PBEsol predicts that an In atom occupying a Mg lattice site in MgRh2 (space group Fd-3m, No. 227) (on 1 of 8 sublattice sites) has a substitutional energy of 0.35 eV.
r²SCAN+rVV10+SOC gives an As atom occupying a Si lattice site in La2PdSi3 (space group P6/mmm, No. 191) (on 1 of 12 sublattice sites) (remark: doubtful: it includes the strain energy of another functional's geometry) a substitutional energy of -0.41 eV.
HSE06 gives the (11-20) surface of Al3Cu3Pt4 (space group P3m1, No. 156) (4.2 Å thick film) (remark: doubtful) a density of states within about 0.2 eV of the Fermi energy of 0.261 states/eV per atom.
HSE06 predicts that a neutral Fe vacancy in Fe2Hf3Si4 (space group C2/m) (36-atom cell) has a density of states within about 0.4 eV of the Fermi energy of 0.320 states/eV per atom.
r2SCAN predicts that a neutral vacancy on the Ge sublattice (site 1 of 5) in Ge7Sn (space group C2/m, No. 12) (simulation box of 32 atoms) has a density of states within about 0.4 eV of the Fermi energy of 0.169 states/eV per atom.
r²SCAN+SOC gives the (110) surface of AuPt5 (space group P4/mmm, No. 123) (3.9 Å thick film) (remark: doubtful: it includes the strain energy of another functional's geometry) a surface energy of 1.91 J m-2.
r2SCAN gives a Bi atom occupying a Sb lattice site (next to 1 Al and 3 In) in AlIn3PSb3 (space group R3m, No. 160) (Bi doping level: 16.7%) (remark: doubtful: the average over energy may be far from the value at the Fermi level itself, and can even change the other way) a density of states within about 0.4 eV of the Fermi energy of 0.042 states/eV per atom.
r²SCAN+SOC predicts that a Sn atom occupying an As lattice site (next to 4 In) in As3GaIn6P4 (space group Cm, No. 8) (on 1 of 9 sublattice sites) (remark: doubtful: it includes the strain energy of another functional's geometry) has a substitutional energy of 1.76 eV.
HSE06 predicts that the (010) surface of Pd3Ti2 (space group Cmcm, No. 63) (9.4 Å thick film) has a theoretical electronic band gap of 0.00 eV.
PBEsol gives the (100) surface of AsCr3N (space group I4/mcm, No. 140) (10.5 Å thick film) (remark: doubtful: the cells may be in different spin or electronic states, so their differences needn't come from the stated change) a density of states within about 0.2 eV of the Fermi energy of 0.729 states/eV per atom, a spin polarisation near the Fermi level of 11.97 % and a largest local spin magnetic moment μ_spin of 1.916 Bohr magnetons.
PBEsol predicts that a neutral vacancy on the Cl sublattice in BiCl6Cu2K (space group P-1, No. 2) (30-atom supercell, referenced to the pure elements) has a ΔE_f of 2.61 eV.
r²SCAN+SOC gives the (010) surface of SnTe4Y4 (space group C2/m, No. 12) (4.3 Å thick film) a valence band maximum below the vacuum level of 4.61 eV.
r²SCAN+rVV10 gives a neutral vacancy on the Au sublattice (next to 8 Au and 4 Cu) in Au6CuPd (space group P4/mmm, No. 123) (32-atom supercell, referenced to the pure elements) a ΔE_f of 0.72 eV.
r²SCAN-L gives TaSnSe2 (space group P-6m2) (remark: doubtful: it includes the strain energy of another functional's geometry) a ΔE_f of -0.64 eV atom⁻¹.
optB88-vdW gives the (100) surface of I5LiNa4 (space group Immm, No. 71) (6.7 Å thick film) an electron affinity (EA) of 2.25 eV.
r2SCAN predicts that Pb substituting for In in Au2CuIn (space group I-4m2) (1 in 9) has a density of states within about 0.4 eV of the Fermi energy of 0.278 states/eV per atom.
PBEsol gives an Ir atom occupying a Zn lattice site in zinc blende SZn (on 1 of 16 sublattice sites) a substitutional energy of 3.78 eV.
PET-OMat-S (machine-learned potential) predicts that a neutral vacancy on the Cu sublattice in Al8Cu4La (space group Immm, No. 71) (26-atom supercell, referenced to the pure elements) has a ΔE_f of 0.99 eV.
r²SCAN+D3(BJ) gives a neutral Bi-on-Te antisite (site 6 of 7) in Bi5SbSe2Te7 (space group P1) (30-atom cell) an average outward breathing displacement of the defect's nearest neighbours of -0.011 angstrom and a maximum host-atom displacement of 0.103 angstrom.
PBEsol predicts that the (110) surface of Mg3ScY2 (space group P4/mmm, No. 123) (5.2 Å thick film) has a surface energy of 1.01 J m-2.
LDA predicts that the (110) surface of GaMnRh2 (space group Fm-3m, No. 225) (4.2 Å thick film) (remark: doubtful) has a density of states within about 0.2 eV of the Fermi energy of 1.036 states/eV per atom.
r2SCAN gives V substituting for Ti in MoSi2-type Ti2Pd (space group I4/mmm) (10% V) an a-axis length of 3.090 angstrom, a length of lattice vector c of 9.882 angstrom, an average distance from the dopant site to its 14 nearest neighbors of 2.906 angstrom and a relative change in volume per atom of -1.273 %.
r2SCAN predicts that AuSnSb (space group Pbca) has an a-axis length of 6.717 angstrom, a lattice constant b of 6.812 angstrom, a length of lattice vector c of 13.26 angstrom, a crystal density of 9.578 g/cc, an average nearest-neighbor distance of 2.743 angstrom and a shortest interatomic distance of 2.743 angstrom.
r2SCAN gives the (10-10) surface of Ca2CdO3 (space group P-3m1) (8.8 Å film) a surface energy of 1.97 J m-2.
r2SCAN gives the (010) surface of Co3Ga2Mn (space group Cmmm, No. 65) (17.8 Å thick film) a net magnetization of 0.99 μB per atom.
PBEsol predicts that a neutral Mg vacancy in Mg2RhSi (space group P63/mmc) (32-atom cell) (remark: doubtful) has a density of states within about 0.4 eV of the Fermi energy of 0.346 states/eV per atom.
r2SCAN gives the (110) surface of Al4AuSc5 (space group P4/mmm, No. 123) (4.8 Å thick film) a work function φ of 3.31 eV.
PBEsol predicts that the (010) surface of Ti3Nb (space group Amm2) (4.7 Å film) has a density of states within about 0.2 eV of the Fermi energy of 1.603 states/eV per atom.
SevenNet-0 (machine-learned potential) gives AgMg2Y (space group F-43m, No. 216) a ΔE_f of -0.18 eV atom⁻¹.
WC gives F18Ge2SnSr3 (space group Immm, No. 71) (remark: doubtful: it includes the strain energy of another functional's geometry) a ΔE_f of -3.02 eV atom⁻¹.
r2SCAN predicts that the (100) surface of Cu2S3Sn (space group Cmc21, No. 36) (17.0 Å thick film) has an electron affinity (EA) of 4.65 eV.
LDA gives the (100) surface of AgCd2AlO4 (space group I-42m) (12.6 Å film) an electron affinity (EA) of 6.72 eV.